Computed values

Q: What does r2SCAN+rVV10 give for IInS₄Sb₂ (C2/m)?
A: The hole effective mass along the b axis is 0.43 m0, the effective hole mass along a direction 11° from the a axis is 3.2 m0 and the effective mass of holes at 11° to the ab-plane normal is 6.8 m0.

Task: estimate the r²SCAN result for BiCoSe₂ (R3̄m).
Answer: NN Co–Se separation 2.38 angstrom and NN Bi–Se separation 2.95 angstrom

Q: What does r²SCAN give for CaLaPd2Pt6B2 (P6/mmm)?
A: The unscreened free-electron (Drude) plasma energy is 3.67 eV, the smallest principal value of unscreened ħω_p is 3.11 eV, the energy of the lowest-lying plasmon is 20.80 eV, the localised surface plasmon Q factor (−ε1/ε2) for 633 nm light is 0.07, the total solar absorptance of an opaque surface is 40 % and the visible light transmission (VLT) through a 10 nm film is 22 %.

Q: What does r²SCAN give for AuNTi₃ (Cmcm)?
A: The CIE 1976 lightness is 79, the a* value is 1, the b* (CIELAB color) is 5 and the C*ab is 5.